Simulation summary

At the r2SCAN meta-GGA level, interstitial N at the Si-terminated CoSi2(111)–Ta-terminated WC-type TaN(0001) coincidence boundary (one solute atom per 0.86 nm², matched at 7:12 surface cells, rotated by 10.9°, TaN strained by -2.2% and -2.2%) (remark: not checked against measurements; an idealized interface, with no sites tried inside the TaN; the conductor would break within itself first) shows a free-surface segregation energy from its most stable form, which pushes one Co off its site into an interstice, in bulk CoSi2 (negative if bound) (solute on the CoSi2 fracture surface) of -1.33 eV.
According to r2SCAN meta-GGA, an B interstitial located at the Sigma 11 (113)[1-10] symmetric tilt boundary in fluorite CoSi2 (one solute atom per 0.94 nm²) (remark: not checked against measurements; it's nearly two separate defects in one place; on the faces it's nearly two separate defects; the fracture surfaces are metastable; may depend strongly on the coverage; the host has moments that may be an artifact; a host atom has crossed to the other face) has a free-surface segregation energy from its most stable form, which pushes one Co off its site into an interstice, in bulk CoSi2 (negative if bound) (solute left where the cleavage finds it) of 0.35 eV.